At the PBEsol level, the (001) surface of ZrTi4N5 (space group I4/m) (6.4 Å film) shows a surface energy σ of 1.44 J m⁻².
According to rVV10, Sb substituting for Nb (next to 4 S and 2 Se) in NbWSSe3 (space group Pmm2) (1 in 4) has a density of electronic states g(E) within roughly 0.4 eV on either side of the Fermi level of 0.426 states/eV per atom.
According to HSE06, a two-dimensional (2D) nanosheet of As$_2$S$_3$ (space group P2$_1$/c) (1-layer) has an electron affinity (EA) of 3.48 eV.
At the LDA level, ordered In$_{0.5}$Ga$_{0.5}$Se (space group P$\bar{3}$m1) shows a lowest ω$_{opt}$(Γ) (< 0 if imaginary) of 13.13 1/cm.
According to PBE0, a neutral germanium-on-silicon antisite defect ($\mathrm{Ge_{Si}}$) (site 2 of 5) in Sn$_4$Ge$_3$Si$_5$ (space group Cm) (36 atoms/cell) (remark: doubtful) has a calculated energy gap between occupied and unoccupied states of 1.318 eV.
At the PBE level, Na$_4$OBr$_2$ (001) (space group I4/mmm) (21.8-Å-thick slab) (remark: doubtful: it includes the strain energy of another functional's geometry) shows a surface energy σ of 0.11 J m⁻².
According to r2SCAN, the (11-20) surface of InAlP2 (space group P3m1) (18.0 Å film) has a surface energy σ of 0.72 J m⁻².
According to PBE, the (110) surface of AlN (space group F-43m) (14.0 Å film) has an electron affinity (EA) of 2.96 eV. Measurements on AlN (phase not stated) find an electron affinity of 1.9 eV (clean surface, approximate).
According to PBEsol, rutile-type ZnF$_2$ (110) (10.2-Å-thick slab) has a calculated smallest direct gap of 3.086 eV. In the lab, bulk ZnF2 (P42/mnm) shows a band gap of 7.0 eV.
At the r²SCAN+D3(BJ) level, a two-dimensional (2D) nanosheet of ordered InSe$_{0.5}$S$_{0.5}$ (space group Pm) (1-layer) shows a valence band maximum below the vacuum level of 6.41 eV.
According to r2SCAN, C substituting for N (next to 4 Hf and 2 Zr) in HfZrN2 (space group P-1) (1 in 16) has a density of electronic states g(E) within roughly 0.4 eV on either side of the Fermi level of 0.299 states/eV per atom.
According to PBE+D3, a neutral indium monovacancy ($\mathrm{V_{In}}$) (site 1 of 2) in ordered InGa$_{0.5}$Al$_{0.5}$O$_3$ (space group R3) (40 atoms/cell) has a total spin moment m$_s$ of the cell of 3 Bohr magnetons and a max. atomic spin moment m$_s$ of 0.448 Bohr magnetons.
According to rev-vdW-DF2, a sheet of SnGeS2 (space group Pmc21) (5 layers) (remark: doubtful) has an electron affinity (EA) of 3.39 eV.
According to PBEsol, BaAg$_2$Ga (space group R$\bar{3}$m) has a lattice constant a of 4.571 Å, a lattice constant c of 17.07 Å, a calculated density of 6.819 g/cc, an average nearest-neighbor distance ⟨d$_{NN}$⟩ of 2.847 Å and a smallest interatomic separation of 2.684 Å.
At the LDA level, a neutral scandium monovacancy ($\mathrm{V_{Sc}}$) (site 1 of 2) in Y$_2$Sc$_3$N$_5$ (space group R$\bar{3}$m) (30 atoms/cell) (remark: doubtful: the moment doesn't fit the electron count, so bands are partly filled on this k-mesh) shows a total spin moment m$_s$ of the cell of 1.856 Bohr magnetons and a max. atomic spin moment m$_s$ of 0.215 Bohr magnetons.
At the PBE level, the (110) surface of monoclinic Cr3Se4 (space group C2/m) (3.5 Å film) shows an average nearest-neighbor distance ⟨d$_{NN}$⟩ of 2.442 Å, a film thickness (nucleus to nucleus) of 2.348 Å and a smallest interatomic separation of 2.424 Å.
At the PBEsol level, a substitutional silver impurity at the copper site ($\mathrm{Ag_{Cu}}$) (site 1 of 7) in CaHfCu$_7$Hg$_3$ (space group Pm) (7.14% Ag-doped) shows a lattice constant a of 5.002 Å, a unit cell dimension b of 4.144 Å, a lattice constant c of 9.665 Å, a ⟨d$_{NN}$⟩ (dopant site, 10-fold coordination) of 2.747 Å and a relative change in volume per atom of 1.896 %.
At the PBEsol level, ordered CdSe$_{0.4}$Te$_{0.6}$ (space group I$\bar{4}$m2) shows a volume of 31.7 Å^3/atom.
At the PBE level, ordered In$_{0.25}$Al$_{0.75}$ (110) (space group Pmmm) (4.8-Å-thick slab) shows a surface energy σ of 0.61 J m⁻².
According to LAK, c-BN (110) (7.6-Å-thick slab) (remark: doubtful: it includes the strain energy of another functional's geometry) has a surface energy σ of 2.84 J m⁻².
At the PBE+D3(BJ) level, ordered WS$_{0.5}$Se$_{1.5}$ (space group P2/m) shows a lattice constant a of 5.616 Å, a unit cell dimension b of 3.246 Å, a lattice constant c of 12.64 Å, a calculated density of 9.174 g/cc, an average nearest-neighbor distance ⟨d$_{NN}$⟩ of 2.469 Å and a β (conventional cell) of 90.50 degrees.
According to PBE+D3, the (010) surface of In3AsSb2 (space group Imm2) (6.9 Å film) has a surface energy σ of 0.54 J m⁻².
According to PBEsol, the (10-10) surface of Pt2Al3 (space group P-3m1) (14.6 Å film) has a surface energy σ of 2.11 J m⁻².
At the PBE level, a sheet of HfZr2SeS5 (remark: doubtful: it includes the strain energy of another functional's geometry) shows a mixing enthalpy ΔH$_{mix}$ with respect to Hf$_3$SeS$_5$ and Zr$_3$SeS$_5$ in the same 2D structure of 0.411 meV per atom.